| Compound | Symmetry | System | Functional | Remark | Result |
|---|---|---|---|---|---|
| K2HSCl | P21/m | - | PET-MAD-S 1.6 (machine-learned potential) | without LO-TO splitting | highest Γ-point phonon frequency 2632 cm-1 |
| SnGe$_2$S$_6$ | Fdd2 | - | GW (G0W0 from PBEsol) | - | theoretical lowest direct bandgap 3.740 eV |
| CSi3 | P-6m2 | +2.25% biaxial strain in the (0001) plane | HSE06 | without LO-TO splitting | highest Γ-point phonon frequency 774 cm-1 |
| MgZn2WP4 | I-42m | - | B1WC | doubtful | theoretical electronic band gap 0.2 eV |